Compound, Case, Theory, Remark, Result
β-Si3N4(0001) with 6.0 OH and 6.0 NH per nm², "reaction O-H* + HfCp2Cl2 → O-Hf(C5H5)2Cl* + HCl (HfCp2Cl2 = dichlorobis(cyclopentadienyl)hafnium), 1.50 nm² cell, gas at 10 Pa", transition-state theory on r2SCAN+rVV10, this method missed its lab check on sticking probabilities; the saddle may be that of another motion; the slab has a lower form, "log10 of net reaction events per site per second at 150 °C, disregarding competing reactions -2.0; log10 of net reaction events per site per second at 250 °C, disregarding competing reactions -1.8; log10 of net reaction events per site per second at 350 °C, disregarding competing reactions -1.7; log10 of net reaction events per site per second at 450 °C, disregarding competing reactions -1.6"
clean TiN (100) facet, "reaction [C2H2N3]* + MoCl5 → Cl* + [C2H2N3]MoCl4* at a full inhibitor layer of 1,2,4-triazole (bound by triazole → C2H2N3* + ½ H2; 5.6 per nm²), in-plane cell area 1.78 nm², pressure of the gas 10 Pa", transition-state theory on optB88-vdW//r2SCAN+rVV10, "not checked against measurements; from a constrained structure, not a true saddle; its electronic state is in doubt; the final products' energy is unknown; with estimated vibrations", "log10 of net reaction events per site per second at 250 °C, disregarding competing reactions -37.4; log10 of net reaction events per site per second at 400 °C, disregarding competing reactions -29.6; log10 of net reaction events per site per second at 550 °C, disregarding competing reactions -24.6"